First-principles data

uncovered (110) face of tungsten, surface W atom (bonded to H and 10 W, and to C and Si of the adsorbate; 0.1 Å above the adsorbate-free surface's top heavy atom) beside reacted SiMe3(NHSiMe3) (split into C5H16NSi2 (on W) and CH3 (on W)), surface coverage 0.88 nm⁻² / RPBE ΔSCF on r2SCAN+rVV10 geometries (remark: its lab check passed, but had no case like this; other products may be lower) / W 4f7/2 BE (vs. EF, one-point calibration to experiment) 31.22 eV / binding energy offset of the tungsten 4f7/2 photoemission peak from the substrate's own peak -0.17 eV
amorphous mixed oxide of indium, gallium and zinc in the atomic proportions 1:1:4, O atom (bonded to 1 In and 3 Zn; 3.39 Å from the defect) at an O vacancy holding one H (charge -1; as H on metal; the missing O was bonded to 1 Ga and 2 Zn; nearest metals Zn at 1.6 Å, Zn at 1.7 Å, Zn at 2.1 Å, Zn at 2.2 Å and Zn at 3.3 Å) / r2SCAN meta-GGA (remark: not checked against measurements; a learned potential made the glass; it may ionize in a larger cell; metals trap two of the electrons, and in HSE06 such forms are almost never as stable as charge +1; includes a lasting rearrangement of the glass; without the cell's charged background, about 0.2 eV higher per unit of positive charge; with the core hole its sign may differ) / initial-state contribution to the O 1s binding energy shift from the average over O atoms in the defect-free film -0.02 eV / O 1s BE shift (initial state only, same atom, defective minus pristine) -0.13 eV
acetic acid on the clean TiN(100) surface, associative (non-dissociative) adsorption at 0.86 nm⁻² / r2SCAN+rVV10 / shortest O_ads–Ti_surf bond distance 2.17 angstrom / smallest H-acceptor separation among adsorbate-donated O-H···N hydrogen bonds 1.55 angstrom / largest Δd(O-H) on adsorption 0.092 angstrom / largest Δd(C-O) on adsorption -0.050 angstrom / largest Δr(C–C) upon adsorption -0.003 angstrom
H/Ge(001)-(2×1), H-covered everywhere but the reaction site, reaction Ge2H6(g) → GeH3* + GeH3* (dissociative adsorption; GeH3 goes to the Sn atom and GeH3 to the Ge atom) at the two atoms of one dimer (bare Ge and bare Sn), slab model with a 2.56 nm² lateral cell / RPBE//r2SCAN+rVV10 (remark: r2SCAN+rVV10 missed its lab check on barriers; a lower path may exist; other bonds change too; the product isn't quite the equation's) / reverse barrier height Eb,rev 0.92 eV
amorphous InGaZnO4 (a-InGaZnO4), O atom (bonded to 3 In and 1 Zn; 2.49 Å from the defect) at an O vacancy (charge +2; the missing O was bonded to 3 In and 1 Zn; nearest metals In at 2.2 Å, Zn at 2.3 Å, In at 2.4 Å, In at 2.6 Å and Ga at 3.1 Å) / HSE06 on r2SCAN geometries (remark: such values missed their lab check; a learned potential made the glass) / ¹⁷O QCC (C_Q) 2.97 MHz
an adlayer of atomic B on Cu(111), 0.9 nm² cell / r2SCAN+rVV10//rev-vdW-DF2 / mean reaction energy per adsorbate for forming the adlayer from BH3(g) and H2(g), at 1.1 nm⁻² 0.76 eV / mean reaction energy per adsorbate for forming the adlayer from BH3(g) and H2(g), at 23.3 nm⁻² -0.81 eV
gaseous ZrCl(OH)3, name: chlorotrihydroxozirconium / B2GP-PLYP-D3(BJ)//ωB97X-D3(BJ) (remark: not checked against measurements; the ion is at best metastable; a dipole-bound anion wouldn't show in this basis) / electron affinity (adiabatic) -0.07 eV
isolated Ni⁰–I⁰ atom pair, lowest state found, referenced to the free atoms / scalar-relativistic LDA (remark: not checked against measurements) / interatomic potential energy U(r) at r = 0.3 Å 9078.0 eV / interatomic potential energy U(r) at r = 0.35 Å 6097.4 eV / interatomic potential energy U(r) at r = 0.4 Å 4276.2 eV / interatomic potential energy U(r) at r = 0.45 Å 3047.8 eV / interatomic potential energy U(r) at r = 0.5 Å 2168.6 eV / interatomic potential energy U(r) at r = 0.6 Å 1167.3 eV